Task: estimate the PBEsol result for ZrTa (P4/nmm).
Answer: net magnetic moment 0.0 μB/atom

Q: What does HSE06 give for Cs2MnVBr6 (Fm-3m)?
A: The net magnetic moment is 0.8 μB/atom.

Task: estimate the r2SCAN result for KBa (P-3m1).
Answer: net magnetic moment 0.0 μB/atom

Task: estimate the r²SCAN+U result for InCrO3 (Pnma).
Answer: net magnetic moment 0.0 μB/atom

Q: What does r2SCAN give for Y2AlGe2 (Immm)?
A: The net magnetic moment is 0.0 μB/atom.

Q: What does r2SCAN give for Ca3GaAs3 (Pnma)?
A: The net magnetic moment is 0.0 μB/atom.

Q: What does r2SCAN give for SrIn7 (P4/mmm)?
A: The net magnetic moment is 0.0 μB/atom.

Task: estimate the PBEsol result for ScPtCd (Cmcm).
Answer: net magnetic moment 0.0 μB/atom

Q: What does r2SCAN give for In2W2O7 (P-1)?
A: The net magnetic moment is 0.0 μB/atom.

Task: estimate the r²SCAN+rVV10 result for LiLaBr4 (I41/a).
Answer: net magnetic moment 0.0 μB/atom

Q: What does r²SCAN+rVV10 give for NaBP2O7 (Pcca)?
A: The net magnetic moment is 0.0 μB/atom.

Q: What does r2SCAN give for Ba3Pd2 (R-3m)?
A: The net magnetic moment is 0.0 μB/atom.

Task: estimate the r2SCAN result for Mo3C2 (Pmn21).
Answer: net magnetic moment 0.0 μB/atom

Q: What does optB86b-vdW give for Ta2TeSe (R3m)?
A: The net magnetic moment is 0.0 μB/atom.

Task: estimate the r²SCAN+rVV10 result for barium hydride nitride (Ba2NH) (R-3m).
Answer: net magnetic moment 0.0 μB/atom

Task: estimate the r2SCAN result for La2YbSi2Te2 (P-3m1).
Answer: net magnetic moment 0.0 μB/atom